## TbGa₃ in P6₃/mmc
r2SCAN meta-GGA results
remark: 4f levels left out
computed VBM–CBM gap: 0.00 eV

## Cs2LiTaO4 in Pca21
PBE0 results
computed VBM–CBM gap: 6.56 eV

## MgIn2P12N22 in Pm
HSE06 hybrid DFT results
computed VBM–CBM gap: 4.47 eV

## ScSbS₃ in Pnma
HSE06 hybrid DFT results
computed VBM–CBM gap: 2.17 eV

## ZnGaPS in R3m
r2SCAN meta-GGA results
computed VBM–CBM gap: 1.10 eV

## Y2Zr2O7 in Fd-3m
HSE06 hybrid DFT results
computed VBM–CBM gap: 4.41 eV

## Sn2SbTe2 in R3m
HSE06 hybrid DFT results
remark: without spin-orbit coupling
computed VBM–CBM gap: 0.16 eV

## Y₄Ga₂O₉ in P2₁/c
HSE06 hybrid DFT results
computed VBM–CBM gap: 5.33 eV

## HfNb₂S₉ in P2₁/m
vdW-DF-cx results
computed VBM–CBM gap: 0.00 eV

## HgIn2GeP4 in I-42m
HSE06 hybrid DFT results
computed VBM–CBM gap: 1.08 eV

## arsenic telluride in Pnn2
HSE06 hybrid DFT results
computed VBM–CBM gap: 1.04 eV
experimental value: As2Te3 (C2/m): band gap = 1.0 eV (298 K)

## CdInGaSnO₆ in R3
HSE06 hybrid DFT results
computed VBM–CBM gap: 2.89 eV

## Cu₂CdSnSe₃S in Cm
HSE06 hybrid DFT results
computed VBM–CBM gap: 0.74 eV

## ordered Ge₀.₅Si₀.₅O₂ in Cmmm
HSE06 hybrid DFT results
computed VBM–CBM gap: 5.29 eV

## lead chloride iodide in Pnma
HSE06 hybrid DFT results
computed VBM–CBM gap: 3.55 eV

## CaInF3 in R3m
an optimally tuned hybrid with spin-orbit coupling results
computed VBM–CBM gap: 5.50 eV

## NaDy₂TaO₆ in R3
HSE06 hybrid DFT results
remark: 4f levels left out
computed VBM–CBM gap: 5.55 eV

## BeAl2S4 in I-4
HSE06 hybrid DFT results
computed VBM–CBM gap: 3.93 eV

## CuCd₂AlTe₄ in I4̄
HSE06 hybrid DFT results
computed VBM–CBM gap: 1.79 eV

## Hg₆TeO₆F₆ in R3̄
HSE06 hybrid DFT results
computed VBM–CBM gap: 1.08 eV

## ordered WSe₁.₅S₀.₅ in P6̄m2
HSE06+D3 results
computed VBM–CBM gap: 1.00 eV

## ZnHfN₂ in R3̄m
r2SCAN meta-GGA results
computed VBM–CBM gap: 1.57 eV

## Zn₂InPS₂ in P3m1
HSE06 hybrid DFT results
computed VBM–CBM gap: 1.73 eV

## Ga2SnV4O10F2 in Cm
r2SCAN+U results
computed VBM–CBM gap: 1.12 eV